First-principles data

CrB-type YSi by GGA-PBE -> density of states within about 0.2 eV of the Fermi level 0.537 states/eV per atom
TiWHfC (P-6m2, no. 187) by WC -> density of states within about 0.2 eV of the Fermi level 0.886 states/eV per atom